Within transition-state theory on RPBE with r2SCAN+rVV10's prefactor, a single adatom of W on the Ru(0001) substrate capped with one pseudomorphic Rh layer (remark: not checked against measurements; the added element's arrangement is assumed) is found to have a hopping rate per path in the easiest direction at 25 °C of 1900 s⁻¹, a hopping rate per path in the easiest direction at 100 °C of 140000 s⁻¹, a hopping rate per path in the easiest direction at 250 °C of 1.7e+07 s⁻¹ and a hopping rate per path in the easiest direction at 400 °C of 2.5e+08 s⁻¹.
a single Cu self-adatom on Cu(110) under 3% biaxial compression was studied in transition-state theory on PBEsol with r2SCAN+rVV10's prefactor (remark: not checked against measurements; the prefactor is assumed, and may be tenfold off), where its hopping rate per path in the easiest direction at 25 °C equals 1.7e+08 s⁻¹, its hopping rate per path in the easiest direction at 100 °C equals 1.3e+09 s⁻¹, its hopping rate per path in the easiest direction at 250 °C equals 1.3e+10 s⁻¹ and its hopping rate per path in the easiest direction at 400 °C equals 4.7e+10 s⁻¹.
Within transition-state theory on RPBE with r2SCAN+rVV10's prefactor, a lone Mo adatom on a double pseudomorphic Ag layer supported on Mo(110) (remark: not checked against measurements; a lower site may have been missed; the added element's arrangement is assumed; only a scale, as the barrier is under 3 kT) is found to have a hopping rate per path in the easiest direction at 100 °C of 1.2e+11 s⁻¹, a hopping rate per path in the easiest direction at 250 °C of 2.7e+11 s⁻¹ and a hopping rate per path in the easiest direction at 400 °C of 4.3e+11 s⁻¹.
a single Ru adatom on one layer of pseudomorphic Pt on Ir(111) was studied in transition-state theory on r2SCAN+rVV10 (remark: not checked against measurements; the added element's arrangement is assumed), where its hopping rate per path in the easiest direction at 25 °C equals 5.3e+09 s⁻¹, its hopping rate per path in the easiest direction at 100 °C equals 1.7e+10 s⁻¹ and its hopping rate per path in the easiest direction at 250 °C equals 6.6e+10 s⁻¹.
Within transition-state theory on RPBE with r2SCAN+rVV10's prefactor, a single W adatom on W(110) under 1.5% of biaxial compression (remark: not checked against measurements) is found to have a hopping rate per path in the easiest direction at 25 °C of 0.00080 s⁻¹, a hopping rate per path in the easiest direction at 100 °C of 0.95 s⁻¹, a hopping rate per path in the easiest direction at 250 °C of 3100 s⁻¹ and a hopping rate per path in the easiest direction at 400 °C of 270000 s⁻¹.